{"compound": "zinc blende silicon carbide", "system": "(B_Si + V_Si) complex, 3C polytype, charge -1, spin 1, about Cs symmetry, nucleus: Si with 4 C at 1.85 to 1.90 Å, 3.72 Å from the atom with the most spin, mean of 4 alike", "method": "DD-PBE0 on HSE06 geometries", "remark": "the ground state is unsure; may be spin-contaminated", "net spin on the atom (in its Voronoi cell) [electrons]": 0.010}
{"compound": "m-hafnium dioxide", "system": "(Al_Hf + In_Hf) complex, charge -1, spin 1/2, about C1 symmetry, nucleus: Hf with 7 O at 2.03 to 2.28 Å, 3.68 Å from the atom with the most spin", "method": "HSE06", "remark": "this charge is never the stable one", "net spin on the atom (in its Voronoi cell) [electrons]": 0.001}